Calculated properties

[HSE06, as a correction to r2SCAN+rVV10] AsP3S6 (010) surface (Pc, no. 7), against: water: ionisation energy by HSE06 = 6.29 eV, electron affinity by HSE06 = 3.37 eV
[HSE06, as a correction to r2SCAN+rVV10] YClF2 (Cmcm), (010) surface: ionisation energy by HSE06 = 9.21 eV, electron affinity by HSE06 at the most stable face = 2.56 eV
[HSE06, as a correction to r2SCAN+rVV10] Bi4O7 (110) surface (P-1, no. 2): ionisation energy by HSE06 = 5.28 eV, electron affinity by HSE06 at the most stable face = 3.10 eV
[HSE06, as a correction to r2SCAN+rVV10] LuBiO4 (P4/nbm), (111) surface (remark: a learned potential puts a cut that couldn't be used 0.12 J/m² lower): ionisation energy by HSE06 = 8.18 eV, electron affinity by HSE06 at the most stable face = 5.78 eV